First-principles data

[LDA] Al₄N₂PSb (space group Pm), ε_[001] = +0.5%, uniaxial: near-Fermi-level density of states (DOS, window half-width ≈ 0.2 eV) = 0.115 states/eV per atom, E_strain = 0.188 meV per atom, longitudinal stress in uniaxial tension (+) or compression (−) = 0.648 GPa
[HSE06] MgCdSe2 (space group R3m): calculated band gap = 2.3 eV
[PBEsol] double perovskite cesium sodium yttrium chloride: calculated band gap = 5.0 eV
[LDA] Mg₂HgZnTe₂Se₂ (space group Pmm2): ΔEf = -0.7 eV per atom